Computed values

Mg1 Pt2 Sc3 (space group Pmc2_1) | r2SCAN | Fermi-level DOS projected onto Sc 3d orbitals (per eV per Sc atom): 1.29 | Fermi-level DOS projected onto Pt 5d orbitals (per eV per Pt atom): 0.15
Ni2PTe2 (space group P63/mmc) | r2SCAN+rVV10 | Fermi-level DOS projected onto Ni 3d orbitals (per eV per Ni atom): 0.45 | Fermi-level DOS projected onto P 3p orbitals (per eV per P atom): 0.21 | Fermi-level DOS projected onto Te 5s orbitals (per eV per Te atom): 0.013 | Fermi-level DOS projected onto Te 5p orbitals (per eV per Te atom): 0.58
Bi2 Pd1 Sr1 (space group Cmcm) | r2SCAN+rVV10 | Fermi-level DOS projected onto Sr 4d orbitals (per eV per Sr atom): 0.24 | Fermi-level DOS projected onto Pd 4d orbitals (per eV per Pd atom): 0.28 | Fermi-level DOS projected onto Bi 6s orbitals (per eV per Bi atom): 0.036 | Fermi-level DOS projected onto Bi 6p orbitals (per eV per Bi atom): 0.43
In3 Sr1 Zn1 (space group I4mm) | r2SCAN | Fermi-level DOS projected onto Sr 4d orbitals (per eV per Sr atom): 0.24 | Fermi-level DOS projected onto Zn 3d orbitals (per eV per Zn atom): 0.006 | Fermi-level DOS projected onto In 5s orbitals (per eV per In atom): 0.044 | Fermi-level DOS projected onto In 5p orbitals (per eV per In atom): 0.23
Se1 Si1 Ta1 (space group P4/nmm) | r2SCAN+rVV10 | Fermi-level DOS projected onto Ta 5d orbitals (per eV per Ta atom): 0.83 | Fermi-level DOS projected onto Si 3p orbitals (per eV per Si atom): 0.065 | Fermi-level DOS projected onto Se 4p orbitals (per eV per Se atom): 0.11
Bi1 Ir1 O4 (space group C2/c) | r2SCAN | Fermi-level DOS projected onto Bi 6s orbitals (per eV per Bi atom): 0.019 | Fermi-level DOS projected onto Bi 6p orbitals (per eV per Bi atom): 0.048 | Fermi-level DOS projected onto Ir 5d orbitals (per eV per Ir atom): 0.85 | Fermi-level DOS projected onto O 2p orbitals (per eV per O atom): 0.18
As2 La6 Se1 Te3 (space group C2/m) | r2SCAN+rVV10 | Fermi-level DOS projected onto La 5d orbitals (per eV per La atom): 0.63 | Fermi-level DOS projected onto La 4f orbitals (per eV per La atom): 0.11 | Fermi-level DOS projected onto As 4s orbitals (per eV per As atom): 0.002 | Fermi-level DOS projected onto As 4p orbitals (per eV per As atom): 0.057 | Fermi-level DOS projected onto Te 5s orbitals (per eV per Te atom): 0.002 | Fermi-level DOS projected onto Te 5p orbitals (per eV per Te atom): 0.064
O12 Sb1 Sc6 (space group R-3) | r2SCAN | Fermi-level DOS projected onto Sc 3d orbitals (per eV per Sc atom): 0.043 | Fermi-level DOS projected onto Sb 5s orbitals (per eV per Sb atom): 0.003 | Fermi-level DOS projected onto Sb 5p orbitals (per eV per Sb atom): 0.005 | Fermi-level DOS projected onto O 2p orbitals (per eV per O atom): 0.61
Ag4 Ca1 Mg1 (space group P6/mmm) | r2SCAN | Fermi-level DOS projected onto Ca 3d orbitals (per eV per Ca atom): 0.50 | Fermi-level DOS projected onto Ag 4d orbitals (per eV per Ag atom): 0.032
Ge1 Sb3 Se6 (space group R3) | r2SCAN+rVV10 | Fermi-level DOS projected onto Ge 4s orbitals (per eV per Ge atom): 0.44 | Fermi-level DOS projected onto Ge 4p orbitals (per eV per Ge atom): 0.27 | Fermi-level DOS projected onto Sb 5s orbitals (per eV per Sb atom): 0.059 | Fermi-level DOS projected onto Sb 5p orbitals (per eV per Sb atom): 0.055 | Fermi-level DOS projected onto Se 4p orbitals (per eV per Se atom): 0.32
Ga1 Sr4 Zn1 (space group P-1) | r2SCAN | Fermi-level DOS projected onto Sr 4d orbitals (per eV per Sr atom): 0.56 | Fermi-level DOS projected onto Zn 3d orbitals (per eV per Zn atom): 0.004 | Fermi-level DOS projected onto Ga 4s orbitals (per eV per Ga atom): 0.020 | Fermi-level DOS projected onto Ga 4p orbitals (per eV per Ga atom): 0.91
Mg1 Ni1 Pt1 Sc1 (space group F-43m) | r2SCAN | Fermi-level DOS projected onto Sc 3d orbitals (per eV per Sc atom): 0.71 | Fermi-level DOS projected onto Ni 3d orbitals (per eV per Ni atom): 0.55 | Fermi-level DOS projected onto Pt 5d orbitals (per eV per Pt atom): 0.24